| formula | system | functional | remark | mean tilt of the tails from the surface normal [degrees] |
|---|---|---|---|---|
| bare Ni(111) surface | ordered monolayer of the thiol C12H10S (R-SH → RS* + ½ H2, R = biphenyl-4-yl), 3.85 molecules per nm², 2 per cell | rev-vdW-DF2 | this kind of calculation missed its lab check; such tilts were far too large | 37 |
| clean RuAl(110) surface | ordered monolayer of the phosphonic acid C4H11O3P (R-PO(OH)2 → RPO3H* + ½ H2, R = butyl), 3.19 molecules per nm², 2 per cell | rev-vdW-DF2 | this kind of calculation missed its lab check; r2SCAN+rVV10's magnetism here may be an artefact; such tilts were far too large | 70 |
| bare Ir(111) surface | ordered monolayer of the thiol C6HF5S (R-SH → RS* + ½ H2, R = pentafluorophenyl), 3.14 molecules per nm², 2 per cell | rev-vdW-DF2 | this kind of calculation missed its lab check; such tilts were far too large; a ring has leant over, and binds through its carbons | 44 |
| bare W(110) surface | ordered monolayer of the carboxylic acid C7HF5O2 (R-COOH → RCOO* + ½ H2, R = pentafluorophenyl), 3.54 molecules per nm², 2 per cell | rev-vdW-DF2 | this kind of calculation missed its lab check; such tilts were far too large; a carboxylate has bent over, and binds through its carbon too | 17 |